Simulation summary

Task: estimate the PBE0-D3(BJ) result for the gas-phase reaction HfCpBr3 → HfCpBr2 + Br.
Answer: d(Hf-Br) to the leaving ligand in the reactant 2.489 angstrom, Σ(Wiberg-Mayer bond orders) to the leaving ligand 1.05, relaxed force constant of the cleaved bond, before cleavage 192 N/m, Bader charge of the leaving ligand in the reactant -0.61 e and non-ZPE-corrected dissociation energy to fragments in their unrelaxed geometries 468 kJ/mol

Task: estimate the PBE0-D3(BJ) result for the gas-phase reaction HfCp2Br2 → HfCp2Br + Br.
Answer: d(Hf-Br) to the leaving ligand in the reactant 2.563 angstrom, Σ(Wiberg-Mayer bond orders) to the leaving ligand 0.90, relaxed force constant of the cleaved bond, before cleavage 147 N/m, Bader charge of the leaving ligand in the reactant -0.64 e and non-ZPE-corrected dissociation energy to fragments in their unrelaxed geometries 440 kJ/mol